* AlCl4* → AlCl3* + Cl* on Al/Ni-terminated NiAl(110): harmonic transition-state theory on r2SCAN+rVV10//rev-vdW-DF2 (remark: the same calculation in rev-vdW-DF2 missed its lab check on barriers) log10 of the forward rate constant in s⁻¹ at 200 °C 5.4, log10 of the forward rate constant in s⁻¹ at 300 °C 6.6, log10 of the forward rate constant in s⁻¹ at 400 °C 7.5, log10 of the reverse reaction rate per site in s⁻¹ at unit coverages and 300 °C 1.6
* WF6 + SiH3 → WF5 + SiH3F reaction with all species adsorbed on the Si-terminated (112) surface of the tetragonal phase of WSi2: harmonic transition-state theory on rev-vdW-DF2 (remark: this method missed its lab check on barriers; only an estimate, as no saddle converged) log10(kf/s⁻¹) at 200 °C, per site at unit coverages 5.8, log10(kf/s⁻¹) at 300 °C, per site at unit coverages 6.8, log10(kf/s⁻¹) at 400 °C, per site at unit coverages 7.4, log10 of the reverse reaction rate per site in s⁻¹ at unit coverages and 300 °C 6.5
* reaction Ru(EtCp)2* + O* → Ru(cyclo[C(CHCH3)CHCHCHCH])(EtCp)* + OH* on Ru(0001) precovered with 7.5 O per nm², slab cell with a surface area of 1.59 nm²: harmonic transition-state theory on r2SCAN+rVV10//rev-vdW-DF2 (remark: the same calculation in rev-vdW-DF2 missed its lab check on clean surfaces' barriers; may be too fast, as any rise to the separated fragments isn't counted) log10(kf/s⁻¹) at 200 °C, per site at unit coverages -1.7, log10(kf/s⁻¹) at 300 °C, per site at unit coverages 0.9, log10(kf/s⁻¹) at 400 °C, per site at unit coverages 2.8
* surface reaction cyclo[C(CH)CCCHCH](ads) → CHCCHCHCC(ads) on PtSi(011) with Si termination (b < a < c setting): harmonic transition-state theory on rev-vdW-DF2 (remark: this method missed its lab check on barriers) log10 of the forward rate constant in s⁻¹ at 200 °C -13.7, log10 of the forward rate constant in s⁻¹ at 300 °C -8.8, log10 of the forward rate constant in s⁻¹ at 400 °C -5.3, base-10 logarithm of the reverse reaction rate constant in s⁻¹ at 300 °C -3.9
* CH3C(ads) → CH3(ads) + C(ads) on Ir(211): harmonic transition-state theory on r2SCAN+rVV10//rev-vdW-DF2 (remark: the same calculation in rev-vdW-DF2 missed its lab check on barriers) log10 of the forward rate constant in s⁻¹ at 200 °C -2.0, log10 of the forward rate constant in s⁻¹ at 300 °C 0.7, log10 of the forward rate constant in s⁻¹ at 400 °C 2.6, log10 of the reverse reaction rate per site in s⁻¹ at unit coverages and 300 °C 0.9
* bond scission in adsorbed CCCC to give 2 C2* on Mo(110): harmonic transition-state theory on optB88-vdW//rev-vdW-DF2 (remark: the same calculation in rev-vdW-DF2 missed its lab check on barriers) log10 of the forward rate constant in s⁻¹ at 200 °C 7.5, log10 of the forward rate constant in s⁻¹ at 300 °C 8.5, log10 of the forward rate constant in s⁻¹ at 400 °C 9.1, log10 of the reverse reaction rate per site in s⁻¹ at unit coverages and 300 °C -0.3
* reaction CoO(iPr-amd)* → Co(iPr-amd)* + O* on Co(0001), iPr-amd: N,N'-diisopropylacetamidinate: harmonic transition-state theory on rev-vdW-DF2 (remark: this method missed its lab check on barriers; the saddle has no imaginary mode on a rigid slab; the barrier may be far too high, as the path may not begin at the reactant's lowest pose) log10 of the forward rate constant in s⁻¹ at 200 °C 3.5, log10 of the forward rate constant in s⁻¹ at 300 °C 5.1, log10 of the forward rate constant in s⁻¹ at 400 °C 6.3, log10 of the reverse reaction rate per site in s⁻¹ at unit coverages and 300 °C 7.2
* the reaction CH3OH* → CH3* + OH* on Al-terminated Al3Ta(110): harmonic transition-state theory on rev-vdW-DF2 (remark: this method missed its lab check on barriers; a structure isn't fully relaxed; the program warned about an electronic state) log10 of the forward rate constant in s⁻¹ at 200 °C 5.4, log10 of the forward rate constant in s⁻¹ at 300 °C 6.9, log10 of the forward rate constant in s⁻¹ at 400 °C 8.0, log10 of the reverse reaction rate per site in s⁻¹ at unit coverages and 300 °C -8.0, log10 of the fraction of gas-phase collisions with the surface that lead to reaction at 300 °C -3.2
* the reaction Al(CH3)2ClI* → Al(CH3)2Cl* + I* on Al-terminated θ-CuAl2(001) precovered with 8.2 Cl per nm², 1.46 nm² cell: harmonic transition-state theory on rev-vdW-DF2 (remark: this method missed its lab check on clean surfaces' barriers; the surface itself rearranges; the layer rearranges into a higher form than its reference, and a lower one may exist; only an estimate, as no saddle converged) log10 of the forward rate constant in s⁻¹ at 200 °C 9.5, log10 of the forward rate constant in s⁻¹ at 300 °C 10.2, log10 of the forward rate constant in s⁻¹ at 400 °C 10.7, log10 of the reverse reaction rate per site in s⁻¹ at unit coverages and 300 °C 9.5
* the reaction Ta((CH3)3CN)(N(CH3)2)2N* → Ta((CH3)3CN)(N(CH3)2)2* + N* on N-terminated ε-TaN(10-11): harmonic transition-state theory on RPBE//rev-vdW-DF2 (remark: no saddle was found on the path) log10 of the forward rate constant in s⁻¹ at 200 °C 0.6, log10 of the forward rate constant in s⁻¹ at 300 °C 2.6, log10 of the forward rate constant in s⁻¹ at 400 °C 4.0, log10 of the reverse reaction rate per site in s⁻¹ at unit coverages and 300 °C 4.2
* Al(C2H5)Cl* → AlCl* + C2H5* on Al-terminated Al3Ti(110): harmonic transition-state theory on r2SCAN+rVV10//rev-vdW-DF2 (remark: the same calculation in rev-vdW-DF2 missed its lab check on barriers) log10 of the forward rate constant in s⁻¹ at 200 °C 8.2, log10 of the forward rate constant in s⁻¹ at 300 °C 8.9, log10 of the forward rate constant in s⁻¹ at 400 °C 9.4, log10 of the reverse reaction rate per site in s⁻¹ at unit coverages and 300 °C 12.8
* PH3* → PH2* + H* on Rh(111): harmonic transition-state theory on optB88-vdW//rev-vdW-DF2 (remark: the same calculation in rev-vdW-DF2 missed its lab check on barriers; the saddle is mainly another motion than the bond's breaking) log10 of the forward rate constant in s⁻¹ at 200 °C 10.7, log10 of the forward rate constant in s⁻¹ at 300 °C 10.9, log10 of the forward rate constant in s⁻¹ at 400 °C 11.1, log10 of the reverse reaction rate per site in s⁻¹ at unit coverages and 300 °C 5.2, log10 of the fraction of gas-phase collisions with the surface that lead to reaction at 300 °C 0.0
* reaction IrCp(CO)* → Ir(CO)* + (Cp)* on Al/Ir-terminated IrAl(110): harmonic transition-state theory on r2SCAN+rVV10//rev-vdW-DF2 (remark: the same calculation in rev-vdW-DF2 missed its lab check on barriers) log10 of the forward rate constant in s⁻¹ at 200 °C 1.7, log10 of the forward rate constant in s⁻¹ at 300 °C 3.7, log10 of the forward rate constant in s⁻¹ at 400 °C 5.0, log10 of the reverse reaction rate per site in s⁻¹ at unit coverages and 300 °C 9.0
* the reaction SiCH3* + H* → CH4* + Si* on Si-terminated C54-TiSi2(111): harmonic transition-state theory on rev-vdW-DF2 (remark: this method missed its lab check on barriers) log10(kf/s⁻¹) at 200 °C, per site at unit coverages -9.3, log10(kf/s⁻¹) at 300 °C, per site at unit coverages -5.3, log10(kf/s⁻¹) at 400 °C, per site at unit coverages -2.5
* the reaction SiHCl2* → SiCl2* + H* on Si-terminated tetragonal MoSi2(112): harmonic transition-state theory on r2SCAN+rVV10//rev-vdW-DF2 (remark: the same calculation in rev-vdW-DF2 missed its lab check on barriers) log10 of the forward rate constant in s⁻¹ at 200 °C 5.2, log10 of the forward rate constant in s⁻¹ at 300 °C 6.4, log10 of the forward rate constant in s⁻¹ at 400 °C 7.3, log10 of the reverse reaction rate per site in s⁻¹ at unit coverages and 300 °C 3.9
* CH3NCCH* → CH3N* + CHC* on Al-terminated RuAl(100): harmonic transition-state theory on RPBE//rev-vdW-DF2 log10 of the forward rate constant in s⁻¹ at 200 °C 0.8, log10 of the forward rate constant in s⁻¹ at 300 °C 3.0, log10 of the forward rate constant in s⁻¹ at 400 °C 4.6, log10 of the reverse reaction rate per site in s⁻¹ at unit coverages and 300 °C 7.6
* elementary step MoOCl2* → MoCl2* + O* on β-Mo2N(001) (Mo/N termination): harmonic transition-state theory on optB88-vdW//rev-vdW-DF2 (remark: the same calculation in rev-vdW-DF2 missed its lab check on barriers) log10 of the forward rate constant in s⁻¹ at 200 °C 2.5, log10 of the forward rate constant in s⁻¹ at 300 °C 4.3, log10 of the forward rate constant in s⁻¹ at 400 °C 5.6, log10 of the reverse reaction rate per site in s⁻¹ at unit coverages and 300 °C 7.6
* Ir(CH2CHCH2)2(ad) + H(ad) → Ir(CH2CHCH2)(ad) + CH3CHCH2(ad) on IrSi(011) (Si termination, b < a < c): harmonic transition-state theory on RPBE//rev-vdW-DF2 (remark: the saddle is only one stage's, and another may be higher; DFT didn't follow the whole path) log10(kf/s⁻¹) at 200 °C, per site at unit coverages 5.5, log10(kf/s⁻¹) at 300 °C, per site at unit coverages 7.1, log10(kf/s⁻¹) at 400 °C, per site at unit coverages 8.2, log10 of the reverse reaction rate per site in s⁻¹ at unit coverages and 300 °C 0.5
* reaction SiN(C(CH3)(NCH3))(CH3)* → Me-amd* + Si* on Si-terminated NiSi2(111), Me-amd: N,N'-dimethylacetamidinate: harmonic transition-state theory on optB88-vdW//rev-vdW-DF2 (remark: the same calculation in rev-vdW-DF2 missed its lab check on barriers) log10 of the forward rate constant in s⁻¹ at 200 °C 8.6, log10 of the forward rate constant in s⁻¹ at 300 °C 9.5, log10 of the forward rate constant in s⁻¹ at 400 °C 10.1, log10 of the reverse reaction rate per site in s⁻¹ at unit coverages and 300 °C 5.6
* elementary step SiCl2N(C(CH3)(NCH3))(CH3)* → SiCl2* + Me-amd* on the silicon-terminated (111) surface of CoSi2, Me-amd: N,N'-dimethylacetamidinate: harmonic transition-state theory on rev-vdW-DF2 (remark: this method missed its lab check on barriers) log10 of the forward rate constant in s⁻¹ at 200 °C 4.6, log10 of the forward rate constant in s⁻¹ at 300 °C 6.0, log10 of the forward rate constant in s⁻¹ at 400 °C 6.9, log10 of the reverse reaction rate per site in s⁻¹ at unit coverages and 300 °C 8.3
* CH2CNHCH2* → CH2CNHCH* + H* on Co/Si-terminated CoSi(100): harmonic transition-state theory on RPBE//rev-vdW-DF2 log10 of the forward rate constant in s⁻¹ at 200 °C 8.6, log10 of the forward rate constant in s⁻¹ at 300 °C 9.4, log10 of the forward rate constant in s⁻¹ at 400 °C 10.0, log10 of the reverse reaction rate per site in s⁻¹ at unit coverages and 300 °C 9.8
* dissociation of adsorbed SiCH3 into adsorbed CH3 and an adsorbed Si atom on Si-terminated TaSi2(10-12): harmonic transition-state theory on RPBE//rev-vdW-DF2 log10 of the forward rate constant in s⁻¹ at 200 °C -4.5, log10 of the forward rate constant in s⁻¹ at 300 °C -1.6, log10 of the forward rate constant in s⁻¹ at 400 °C 0.6, log10 of the reverse reaction rate per site in s⁻¹ at unit coverages and 300 °C 2.4
* decomposition of adsorbed CH3N(CH2)CH2CH2N(CH3)CH3 to adsorbed CH3N(CH3)CH2CH2NCH3 and adsorbed CH2 on Ni/Si-terminated NiSi(111): harmonic transition-state theory on r2SCAN+rVV10//rev-vdW-DF2 (remark: the same calculation in rev-vdW-DF2 missed its lab check on barriers) log10 of the forward rate constant in s⁻¹ at 200 °C 5.9, log10 of the forward rate constant in s⁻¹ at 300 °C 7.2, log10 of the forward rate constant in s⁻¹ at 400 °C 8.2, log10 of the reverse reaction rate per site in s⁻¹ at unit coverages and 300 °C -3.5
* CHCHO* → CHCO* + H* on W(110): harmonic transition-state theory on rev-vdW-DF2 (remark: this method missed its lab check on barriers) log10 of the forward rate constant in s⁻¹ at 200 °C 8.0, log10 of the forward rate constant in s⁻¹ at 300 °C 8.8, log10 of the forward rate constant in s⁻¹ at 400 °C 9.5, log10 of the reverse reaction rate per site in s⁻¹ at unit coverages and 300 °C 2.7